DFT results

Compound	Symmetry	System	Theory	Calculated energy gap [eV]
C18H4I4N4S4	P-1	at 2 GPa	HSEsol	2.0